DFT results

PBEsol+SOC predicts that Cu2NiSnO4 (#10) has a theoretical bandgap of 0.24 eV.
DFT (r2SCAN) predicts that CsK2OCl (#127) (keeping the RbK2OCl lattice) (remark: doubtful) has an orientationally averaged electronic relative permittivity ε_r,∞ of 2.766 and a n_avg (long-wavelength limit, mean over directions) of 1.663.
DFT (r2SCAN) predicts that TiIr2Ga (Fm-3m) has a ΔH_f of -0.75 eV per atom.
HSEsol predicts that Hf2Zr4Ni3Ru3 (#139) (remark: doubtful: the cell and its end members may not have kept one structure) has an alloy formation enthalpy from the P4/mmm parent compounds HfZr2Ru3 and HfZr2Ni3 of 53.95 meV atom⁻¹.